Computed values

monoclinic CdSbP in C2, monoclinic by MACE-MPA-0 (machine-learned potential) -> Hill shear modulus 10.76 GPa, Young's modulus (Voigt–Reuss–Hill average) 28.84 GPa, Poisson's ratio from the Hill-averaged bulk and shear moduli 0.340, longitudinal sound velocity vl (polycrystalline) 2.904 km s⁻¹, polycrystalline transverse sound velocity 1.431 km s⁻¹, Debye temperature from elastic constants 157.7 K